{"formula": "amorphous In-Zn oxide (In:Zn = 1:2)", "case": "O atom (bonded to 1 In and 3 Zn; 3.75 Å from the defect) at interstitial H (charge +1; as a hydroxyl; nearest metals Zn at 2.4 Å, Zn at 2.4 Å, Zn at 2.5 Å, Zn at 2.6 Å and In at 2.6 Å)", "xc": "r2SCAN", "remark": "such values missed their lab check; a learned potential made the glass; the sign means little, as η is near 1", "oxygen-17 quadrupolar coupling C_Q [MHz]": 2.69, "quadrupole asymmetry parameter η": 0.96}